Computed values

According to DFT (PBEsol), the (001) face of BiO2Rb in C2/c (5.0 Å film) has a conduction band minimum below the vacuum level of 2.12 eV.